DFT results

Q: What does r2SCAN+D3(BJ)-ATM give for the $\mathrm{Vac_{O}}^{0}$ defect (next to 2 Ge) in Sr$_2$GeO$_4$ (I4/mmm, #139) (35-atom cell, μ$_i$ = μ$_i$(pure element))?
A: The energy of formation is 5.16 eV.

Q: What does rMS-RPBEl give for the $\mathrm{In_{Pd}}$ defect in pyrite-type PdF$_2$ (substituted fraction x = 1/8)?
A: The mean density of states in a window of roughly ±0.4 eV centred on E$_F$ is 0.606 states/eV per atom.

Task: estimate the SevenNet-0+D3(BJ) (machine-learned potential) result for the $\mathrm{Zr_{Gd}}$ defect in rubidium gadolinium telluride (RbGdTe$_4$) (P4/nbm, #125) (substituted fraction x = 1/4).
Answer: ΔE$_{sub}$ 1.02 eV

Task: estimate the HSE06 result for the (11-20) surface of TiTa6Nb2 (P-3m1) (6.9 Å film).
Answer: work function φ 4.92 eV